Computed values

bare tungsten(110), reaction pyrrole → NC4H4* + H* (by N-H scission), lateral cell area 1.13 nm², under 10 Pa of gas by transition-state theory on optB88-vdW//r2SCAN+rVV10 (remark: r2SCAN+rVV10 missed its lab check on sticking probabilities; assumes that the H is carried off; with estimated vibrations) => log10 of the net rate per site in s⁻¹, ignoring competing reactions (150 °C) 2.3, log10 of the net rate per site in s⁻¹, ignoring competing reactions (250 °C) 4.1, log10 of the net rate per site in s⁻¹, ignoring competing reactions (350 °C) 4.4, log10 of the net rate per site in s⁻¹, ignoring competing reactions (450 °C) 4.4
bixbyite diindium trioxide [Ia-3], lanthanum–vacancy defect pair (La_{In}–V_{In}), ground-state configuration along the migration path by r²SCAN (remark: a rival form or path lies close; not checked against measurements) => lowest principal value of the elastic dipole (positive if it expands the crystal) (charge -3, Fermi level at the valence band top) 14.8 eV, middle principal value of the elastic dipole (positive if it expands the crystal) (charge -3, Fermi level at the valence band top) 22.6 eV, highest principal value of the elastic dipole (positive if it expands the crystal) (charge -3, Fermi level at the valence band top) 25.0 eV
moly disilicide (MoSi2) [I4/mmm], tin-for-silicon substitution (Sn_{Si}), chemical potentials bounded by the elemental phases or spontaneous vacancy formation, competing compounds not considered by RPBE on r2SCAN geometries (remark: not checked against measurements; may not be converged with the cell's size) => solution energy (Mo-rich, Sn from bulk Sn) 1.36 eV, solution energy (Si-rich, Sn from bulk Sn) 2.05 eV
the aqueous half-reaction [VOCl2(H2O)3]⁺ + H⁺ + e⁻ ⇌ [VCl2(OH)(H2O)3]⁺ by PBE0-D3(BJ)/SMD//B3LYP-D4 with no outer waters (remark: the same calculation in ωB97M-V/SMD missed its lab check; the method's mean absolute error on like measurements is 0.38 V) => standard reduction potential vs SHE 1.06 V
dissociative electron capture by Ir(NH3) in the gas phase to form Ir⁻ and NH3 by r2SCAN-D4//ωB97X-D3(BJ) (remark: not checked against measurements) => thermochemical threshold energy at 0 K -0.56 eV
alpha-gallium mononitride, tin–vacancy defect pair (Sn_{Ga}–V_{Ga}), charge -1, spin 1/2, about C1 symmetry, nucleus: N with 4 Ga at 1.94 to 1.96 Å, 2.97 Å from the atom with the most spin, the higher in isotropic coupling's size of 2 such by DD-PBE0 on HSE06 geometries => isotropic ¹⁴N hyperfine coupling a 4.83 MHz, axial ¹⁴N hyperfine coupling b (A∥ = a + 2b) 2.18 MHz, quadrupole coupling eQVzz/h of ¹⁴N -0.06 MHz, net spin on the atom (in its Voronoi cell) 0.038 electrons
Σ13 (320)[001] STGB in CsCl-type RhAl by RPBE (remark: not checked against measurements) => grain boundary energy 1.422 J/m²
an O vacancy with added 2 F near the interface of SiO2 on the polar faces of 4H-SiC, 0.9 Å into the amorphous SiO2 from interface 1, the Si face, (0001), of 4H-SiC against SiO2 by HISS (remark: one site in one model; not checked against measurements) => passivation reaction energy (negative if exothermic) exchanging atoms with F2 molecules (Fermi level at mid-gap of 4H-SiC) -8.20 eV, passivation reaction energy (negative if exothermic) from 2 HF, releasing H2 (Fermi level at mid-gap of 4H-SiC) -2.12 eV
CCCHCCHCC on Ru(10-15) by rev-vdW-DF2 => net Bader charge on the adsorbate -1.66 e, work function change on adsorption (one adsorbate per 1.35 nm²) -0.23 eV, highest harmonic wavenumber of the adsorbate 3044 cm-1
ZrO2:Ti (Pca2₁, Ti on 12.5% of cation sites), 0 GPa, one Zr28Ti4O64 quasirandom supercell, spatially uniform +P to −P switching, cross-plane oxygen motion through Pbcm by r²SCAN (remark: not checked against measurements) => switching barrier 116.3 meV per formula unit, energy of the reversed state relative to the start, with the dopants left in place 0.2 meV per formula unit, spontaneous polarization (half the charge switched along c) 76.7 μC/cm²
amorphous HfO2 with 6.7 OH/nm², dichlorobis(cyclopentadienyl)hafnium adsorbed on a full inhibitor layer of butanethiol (bound by BuSH + OH* → C4H9S* + H2O; 3.3 per nm²), 1.19 nm² supercell by transition-state theory on r2SCAN+rVV10 (remark: not checked against measurements; one patch of a glass that a learned potential made; with estimated vibrations) => Arrhenius activation energy of molecular desorption (250 °C) 0.72 eV, log10 of the prefactor of molecular desorption in s⁻¹ (250 °C) 17.6, log10 of the rate constant of molecular desorption in s⁻¹ (150 °C) 9.1, log10 of the rate constant of molecular desorption in s⁻¹ (250 °C) 10.7, log10 of the rate constant of molecular desorption in s⁻¹ (350 °C) 11.8
W(C6H6)(CO)3(cr), molecular solid, P21/m, 2 f.u. per primitive cell by r2SCAN+rVV10//rev-vdW-DF2 (remark: the same calculation in rev-vdW-DF2 missed its lab check on differences between like compounds) => static sublimation energy (no vibrations) 123.5 kJ/mol, sublimation enthalpy at 298 K 116.4 kJ/mol
hydroxylated monoclinic ZrO2(-111), with 2.3 terminal OH, 2.3 bridging OH and 2.3 H2O per nm², reaction O-H* + Hf(NEtMe)4 → O-Hf(NEtMe)3* + HNEtMe (first ligand exchange), 1.33 nm² cell by HSE06-D3(BJ)//r2SCAN+rVV10 (remark: not checked against measurements) => reaction energy (from the separated reactants to the separated products) -1.97 eV, reaction energy (from the separated reactants to the separated products, at the best site found) -2.81 eV, reaction energy (from the separated reactants to the adsorbed products, before desorption) -2.42 eV, desorption energy of the gaseous product 0.45 eV
CsCl-type InPd by r2SCAN+SOC (remark: not checked against measurements) => electron-phonon coupling constant λ 0.496, transport electron-phonon coupling constant λ_tr 0.628, logarithmic average phonon energy ω_log 8.48 meV
amorphous InGaZnO4 of low density (5.53 g/cm³), O atom (bonded to 1 Ga and 2 Zn; 2.84 Å from the defect) at interstitial H (charge -1; as H on metal; nearest metals Ga at 1.6 Å, Zn at 1.7 Å, Ga at 3.1 Å, Ga at 3.1 Å and Ga at 3.1 Å) by r²SCAN (remark: such values missed their lab check; a learned potential made the glass; usually not the lowest form at this charge) => quadrupole coupling C_Q of ¹⁷O 4.69 MHz, field-gradient asymmetry η 0.34
gaseous IrF2⁻, triplet, anion of: iridium difluoride by ωB97M-V//ωB97X-D3(BJ) (remark: the singlet is spin-contaminated, so the true gap is probably about twice this) => electronic energy of the singlet relative to the triplet 0.41 eV
NH2/NH-terminated β-Si3N4(0001) (6.0 NH2 nm⁻², 6.0 NH nm⁻²), gain peak (mostly the symmetric C-H stretch of CH3 bonded to C) in the infrared difference spectrum (after less before, reacting groups only, field normal to the surface, 20 cm-1 line width) of the step N-H* + Hf(NEtMe)4 → N-Hf(NEtMe)3* + HNEtMe, cell area 1.5 nm² by r2SCAN+rVV10 (remark: such values missed their lab check in r2SCAN+rVV10; the product may have lower forms) => harmonic wavenumber 3010 cm-1
CH2CO* fragmentation step giving CH2* + CO* on an Rh(111) slab by rev-vdW-DF2 (remark: not checked against measurements) => reaction energy (each species adsorbed separately) -0.77 eV
gas-phase reaction SnCpMe3 → SnCpMe2 + Me by a collision-limit estimate on ωB97M-V//PBE0-D3(BJ) (remark: not checked against measurements) => log10 of an upper bound on the high-pressure rate constant in s⁻¹ (200 °C) -13.5, log10 of an upper bound on the high-pressure rate constant in s⁻¹ (300 °C) -7.9, log10 of an upper bound on the high-pressure rate constant in s⁻¹ (400 °C) -4.0
α-cristobalite SiO2 (101) with silanol number αOH = 4.9 nm⁻² (single silanols), C atom (in C10H23MoN3; bonded to 2 H and N) of the adsorbed product of the step O-Mo(NtBu)2(NMe2)* + O → O-Mo(NtBu)2(NMeCH2)* + OH (earlier: Mo(NtBu)2(NMe2)2 binds at O-H and loses NMe2 as HNMe2), areal coverage of 0.61 per square nanometer by r2SCAN on r2SCAN+rVV10 geometries (remark: the product may have lower forms; less sure, as electrons probably drifted into a level that the hole pulls down) => Bader charge of C (with the core hole, counting its charge) -0.57 e, local spin moment of C (with the core hole) 0.24 μB, adsorbate's gain of Bader electrons with the core hole (which overstates the charge transfer) 0.16
Mn adatom on free-standing 1H-WS2 monolayer with a W monovacancy, adatom at its adsorption site, supercell with 80 sheet atoms by HSE06+rVV10 on r2SCAN+rVV10 geometries => highest filled level relative to the vacuum (on the atom's side) -5.53 eV, lowest empty level relative to the vacuum (on the atom's side) -4.69 eV
4H polytype of LaYbO3, P31c phase, no external stress by r2SCAN+rVV10 (remark: not checked against measurements; the 4H hexagonal cell is probably only metastable; the 4H hexagonal cell's phonons weren't tested) => shortest lattice constant 5.890 Å, middle lattice constant 5.890 Å, longest lattice constant 10.421 Å, volume per formula unit 78.26 Å³, largest displacement from an ideal site 1.10 Å
clean rutile TiO2(110) surface after O → 2 F exchange at 3.5 O sites per nm², reaction O(surface) + 2 HF(g) → 2 F(surface) + H2O(g), 1.15 nm² surface cell by rev-vdW-DF2//r2SCAN+rVV10 (remark: not checked against measurements; sensitive to the slab's thickness) => mean reaction energy (from zero up to this coverage) -1.52 eV, mean reaction energy (from 2.6 per nm² up to this coverage) -1.24 eV
the gas-phase dissociative electron attachment e⁻ + AlH2(hmds) → AlH2⁻ + hmds, hmds: bis(trimethylsilyl)amido by PBE0-D3(BJ)//ωB97X-D3(BJ) (remark: not checked against measurements) => thermochemical threshold energy at 0 K 3.58 eV